| Compound | Symmetry | Case | Theory | Remark | Result |
|---|---|---|---|---|---|
| RhSi | Pnma | interstitial P | PBEsol | not checked against measurements; a host atom left its site as it relaxed; may not be converged with the cell's size; may depend on the cell's size | ΔE_f relative to the most stable P site (Rh-rich limit set by E_f = 0 for a native defect) 4.68 eV; ΔE_f relative to the most stable P site (Si-rich limit set by E_f = 0 for a native defect) 1.67 eV; relative formation energy of P (most stable site = 0) at chemical potentials midway between the two limits 3.18 eV |
| cubic nickel monoaluminide | Pm3̄m, No. 221 | P_{Al} defect | RPBE | not checked against measurements | ΔE_f relative to the most stable P site (Ni-rich limit set by E_f = 0 for a native defect) 0.00 eV; ΔE_f relative to the most stable P site (Al-rich limit set by E_f = 0 for a native defect) 0.00 eV; relative formation energy of P (most stable site = 0) at chemical potentials midway between the two limits 0.00 eV |
| tetragonal moly disilicide | I4/mmm, No. 139 | P_{Si} defect | RPBE | not checked against measurements | ΔE_f relative to the most stable P site (Mo-rich limit set by E_f = 0 for a native defect) 0.00 eV; ΔE_f relative to the most stable P site (Si-rich limit set by E_f = 0 for a native defect) 0.00 eV; relative formation energy of P (most stable site = 0) at chemical potentials midway between the two limits 0.00 eV |
| cubic cobalt disilicide | Fm3̄m, No. 225 | P_{Co} defect | r2SCAN | not checked against measurements | ΔE_f relative to the most stable P site (Co-rich limit set by E_f = 0 for a native defect) 1.02 eV; ΔE_f relative to the most stable P site (Si-rich limit set by E_f = 0 for a native defect) 0.00 eV; relative formation energy of P (most stable site = 0) at chemical potentials midway between the two limits 0.31 eV |
| cubic elemental rhodium | Fm3̄m, No. 225 | Pᵢ defect | PBEsol | not checked against measurements | ΔE_f relative to the most stable P site 1.37 eV |
| cubic elemental tantalum | Im3̄m, No. 229 | P_{Ta} defect | PBEsol | not checked against measurements | ΔE_f relative to the most stable P site 0.00 eV |
| orthorhombic nickel monosilicide | Pnma, No. 62 | P_{Ni} defect | RPBE | not checked against measurements | ΔE_f relative to the most stable P site (Ni-rich limit set by E_f = 0 for a native defect) 3.71 eV; ΔE_f relative to the most stable P site (Si-rich limit set by E_f = 0 for a native defect) 0.00 eV; relative formation energy of P (most stable site = 0) at chemical potentials midway between the two limits 1.84 eV |
| WSi2 | I4/mmm | off-center P on W's site | RPBE | not checked against measurements | ΔE_f relative to the most stable P site (W-rich limit set by E_f = 0 for a native defect) 7.79 eV; ΔE_f relative to the most stable P site (Si-rich limit set by E_f = 0 for a native defect) 0.51 eV; relative formation energy of P (most stable site = 0) at chemical potentials midway between the two limits 4.15 eV |